Computed values

formula	space group	method	ΔHf [eV/atom]
In₃₆RhTe₁₇Se₁₈	P3m1	r2SCAN+rVV10	-0.49